Calculated properties

formula; symmetry; system; theory; remark; result
glassy Ga2O3; -; "O atom (neighbours Ga at 1.83 Å (which has 4 O), Ga at 1.84 Å (3 O), Ga at 1.92 Å (5 O); 2.9 Å from the defect) at an O vacancy (charge +1; the missing O was bonded to 3 Ga; nearest metals Ga at 1.7 Å, Ga at 2.1 Å, Ga at 2.4 Å, Ga at 3.2 Å and Ga at 3.4 Å)"; r2SCAN; "a learned potential made the glass; this form is never the stable one in HSE06"; "net s spin on the atom (in its PAW sphere) 0.009 electrons; net p spin on the atom (in its PAW sphere) 0.040 electrons"
amorphous In-Ga oxide (In:Ga = 3:1); -; "O atom (bonded to 4 In; 2.83 Å from the defect) at an O vacancy (charge 0; the missing O was bonded to 2 In and 1 Ga; nearest metals Ga at 1.6 Å, In at 2.0 Å, In at 2.6 Å, In at 2.9 Å and In at 3.7 Å)"; r2SCAN; "such values missed their lab check; a learned potential made the glass"; "quadrupole coupling C_Q of ¹⁷O -2.10 MHz; field-gradient asymmetry η 0.32"
amorphous In-Ga oxide (In:Ga = 1:5); -; "Ga atom (neighbours O at 1.83, 1.87, 1.87 and 1.88 Å; nearest metal Ga at 3.01 Å; 4.72 Å from the defect) at an O vacancy (charge +1; the missing O was bonded to 1 In and 2 Ga; nearest metals In at 2.0 Å, Ga at 2.0 Å, Ga at 3.1 Å, Ga at 3.1 Å and Ga at 3.5 Å)"; LAK on r2SCAN geometries; "not checked against measurements; a learned potential made the glass; the isotropic part lacks core polarization; this form is never the stable one in HSE06"; "isotropic ⁶⁹Ga hyperfine coupling 135 MHz; principal ⁶⁹Ga hyperfine value (smallest in size) 130 MHz; principal ⁶⁹Ga hyperfine value (middle in size) 131 MHz; principal ⁶⁹Ga hyperfine value (largest in size) 143 MHz"
conversion of the ring species cyclo[CH(O)CH2CH2CHCHCH2CH2CH]* to cyclo[C(O)CH2CH2CHCHCH2CH2CH]* with release of H* onto Cu(111); -; -; rev-vdW-DF2; not checked against measurements; reaction energy (each species adsorbed separately) -0.28 eV
decomposition of surface-bound Rh(cyclo-C(CH2)CHCHCHCH) to adsorbed Rh and adsorbed cyclo-C(CH2)CHCHCHCH on rhodium (211); -; -; harmonic transition-state theory on r2SCAN+rVV10//rev-vdW-DF2; "the same calculation in rev-vdW-DF2 missed its lab check on barriers; the slab's lower magnetic state isn't used"; "log10 of the forward rate constant in s⁻¹ (200 °C) 7.7; log10 of the forward rate constant in s⁻¹ (300 °C) 8.6; log10 of the forward rate constant in s⁻¹ (400 °C) 9.3; log10 of the backward rate constant in s⁻¹ (300 °C, per site at unit coverages) 9.7"
C6H6 on the (0001) surface of ruthenium; -; -; r2SCAN+rVV10//rev-vdW-DF2; the same calculation in rev-vdW-DF2 missed its lab check; "adsorption energy (negative if bound) -2.83 eV; formation energy (against CH4(g) and H2(g)) 4.44 eV"
Cu_6 cluster on Mo(110) with a 1/2 ML (2×1) O overlayer in threefold hollows; -; most stable structure located, not reacted with the substrate; r2SCAN+rVV10; "this method missed its lab check; a larger cell may hold a lower, longer shape; rests on an intact structure that is metastable against reacting with the surface"; energy to split into adsorbed clusters of 4 and 2 atoms 0.37 eV
ScAuGe; P63mc; r2SCAN structure; r2SCAN + Boltzmann transport with a constant relaxation time; "this method missed its lab check on Hall coefficients for a constant mean free path; its Fermi surface is small, so slight doping could change this greatly; a component's sign depends on the scattering that is assumed"; "ordinary weak-field Hall coefficient at 295 K (negative if electron-like) (field along a) 198 ×10⁻¹⁰ m³/C; ordinary weak-field Hall coefficient at 295 K (negative if electron-like) (field along c) 301 ×10⁻¹⁰ m³/C; ordinary weak-field Hall coefficient at 295 K (negative if electron-like) (averaged over directions) 232 ×10⁻¹⁰ m³/C"
aqueous Si(CH3)(NH2)2-NHSiH3 + HF reaction (Si–N cleavage, SiCN cluster model); -; 3 additional explicit water molecules, 1 M etchant, associative mechanism; ωB97M-V/C-PCM//B3LYP-D4; this method missed its lab check; "Gibbs energy of the reactant complex relative to the separated reactants (25 °C) 10.6 kJ/mol; Gibbs energy of the first transition state relative to the separated reactants (Si-O forms, 25 °C) 39.0 kJ/mol; Gibbs energy of the first intermediate relative to the separated reactants (adduct, 25 °C) 6.0 kJ/mol; Gibbs energy of the second transition state relative to the separated reactants (2 H transfers, 25 °C) 18.2 kJ/mol; Gibbs energy of the second intermediate relative to the separated reactants (adduct, 25 °C) 0.6 kJ/mol; Gibbs energy of the third transition state relative to the separated reactants (2 H transfers, 25 °C) 10.7 kJ/mol"
aqueous Sc(OH)2(H2O)-OSc(OH)2(H2O) + HCl reaction (Sc–O cleavage, Sc2O3 cluster model); -; 1 M pre-complexed etchant, +3 explicit H2O, new metal-ligand bond forms first; ωB97M-V/SMD//B3LYP-D4; "this method missed its lab check; the metal has fewer neighbors than in many solids, so may react far more easily than its film; the metal may hold too few waters; ωB97M-V's barriers on metals are below measured ones; forms with a further bridge, which can be much lower, were left out"; "gas-phase electronic part of the Gibbs energy barrier at 25 °C 49.3 kJ/mol; continuum solvation part of the Gibbs energy barrier at 25 °C 18.5 kJ/mol; zero-point part of the Gibbs energy barrier at 25 °C -0.5 kJ/mol; thermal enthalpy part of the Gibbs energy barrier at 25 °C -4.8 kJ/mol; entropic (-TΔS) part of the Gibbs energy barrier at 25 °C 8.3 kJ/mol"
(100) face of Si0.5Ge0.5, 2×1 reconstructed and covered with one hydrogen per dimer atom, after gaining 3.3 HCl units per square nanometer; -; recoil ejection of SiCl3 from the surface, T = 0 K, supercell area 1.22 nm², outward normal recoil of the whole SiCl3 species, with its Si atom 1.19 Å deeper than the topmost atom and 1 Si–Ge bond to the surface; RPBE on r2SCAN geometries; not checked against measurements; frozen-atom removal energy (to take neutral SiCl3 far away with every atom frozen) 2.13 eV
a-InGaO (In:Ga = 1:2); -; "O atom (bonded to 2 In and 1 Ga; 3.16 Å from the defect) at an O vacancy (charge +2; the missing O was bonded to 1 In and 2 Ga; nearest metals In at 1.9 Å, Ga at 2.0 Å, Ga at 2.1 Å, In at 3.3 Å and In at 3.4 Å)"; r2SCAN; "such values missed their lab check; a learned potential made the glass; includes a lasting rearrangement of the glass"; "quadrupole coupling C_Q of ¹⁷O 5.71 MHz; field-gradient asymmetry η 0.09"
the reaction SiHN(C(CH3)(NCH3))(CH3)* → Me-amd* + SiH* on Si-terminated MnP-type RhSi(011) (axes b < a < c); -; Me-amd: N,N'-dimethylacetamidinate; harmonic transition-state theory on optB88-vdW//rev-vdW-DF2; "the same calculation in rev-vdW-DF2 missed its lab check on barriers; the saddle has no imaginary mode on a rigid slab"; "log10 of the forward rate constant in s⁻¹ (200 °C) 4.4; log10 of the forward rate constant in s⁻¹ (300 °C) 5.8; log10 of the forward rate constant in s⁻¹ (400 °C) 6.8; log10 of the backward rate constant in s⁻¹ (300 °C, per site at unit coverages) 8.3"
amorphous ZrO2 on amorphous SiO2; -; "O atom (bonded to 2 Si at 1.63 Å with an angle of 130°; 0.1 Å into the amorphous ZrO2 from the interface) in a stack"; PBEsol ΔSCF on HSE06 geometries; "atoms' shifts narrowly missed their lab check; one small model of the interface"; "core-level O 1s binding-energy shift (relative to the mean line inside the amorphous ZrO2) 1.51 eV; initial-state part of the O 1s shift (relative to the mean line inside the amorphous ZrO2) 0.13 eV; final-state (screening) part of the O 1s shift (relative to the mean line inside the amorphous ZrO2) 1.38 eV"
gaseous SbH2(SiMe3); -; name: dihydrido(trimethylsilyl)antimony; ωB97M-V//ωB97X-D3(BJ); -; change in the cation's energy on relaxing from the neutral's geometry -0.66 eV
one Mo atom on free-standing monolayer 1H-MoTe2 with one Mo vacancy; -; -; HSE06+rVV10 on r2SCAN+rVV10 geometries; "not checked against measurements; leaving the opening costs more"; barrier to pass through the sheet from its deepest site 6.97 eV